Computed values

Within HSEsol, K<sub>3</sub>BiCl<sub>6</sub> (space group P2<sub>1</sub>/c) is found to have a calculated min. direct gap of 5.16 eV, a calculated band-gap energy (incl. SOC) of 3.94 eV, a crystallographic density D<sub>x</sub> of 2.87 g/cm^3 and a signed distance to the hull of all other phases (positive above) of 2 meV/atom. PbBi2O4 (space group P2) was studied in HSE06 hybrid DFT, where its calculated min. direct gap equals 2.70 eV. Within HSE06 hybrid DFT, Li<sub>2</sub>SrO<sub>2</sub> (space group P-3m1) is found to have a calculated min. direct gap of 6.00 eV. Within HSE06 hybrid DFT, Rb<sub>2</sub>Ge<sub>2</sub>Se<sub>5</sub> (space group I-42m) is found to have a calculated min. direct gap of 2.52 eV. Within HSE06 hybrid DFT, Ca2In2O5 (space group Pnma) is found to have a calculated min. direct gap of 2.71 eV, a crystallographic density D<sub>x</sub> of 5.06 g/cm^3 and a signed distance to the hull of all other phases (positive above) of 55 meV/atom. Within r2SCAN meta-GGA, Ti2V4O13 (space group C2/m) is found to have a calculated min. direct gap of 0.63 eV. Within HSEsol, BaSr(CN<sub>2</sub>)<sub>2</sub> (space group R-3m) is found to have a calculated min. direct gap of 4.16 eV, a calculated band-gap energy (incl. SOC) of 4.13 eV, a crystallographic density D<sub>x</sub> of 3.46 g/cm^3 and a signed distance to the hull of all other phases (positive above) of 17 meV/atom. NaW2Si5P7 (space group P2/m) was studied in r2SCAN meta-GGA, where its calculated min. direct gap equals 0.82 eV.